When a calcium substitutional on tin (Ca_Sn) in tetragonal rutile tin(IV) oxide (charge -1, spin 1/2, about Cs symmetry, nucleus: Sn with 6 O at 2.05 to 2.07 Å, 4.72 Å from the atom with the most spin, mean of 2 alike) is calculated with hybrid DFT (HSE06) (remark: the isotropic part lacks core polarization), the smallest-magnitude principal value of the ¹¹⁹Sn hyperfine tensor is 14.0 MHz, the intermediate-magnitude principal component of the tin-119 hyperfine interaction is 16.9 MHz and the largest-magnitude principal value of the ¹¹⁹Sn hyperfine tensor is 17.0 MHz.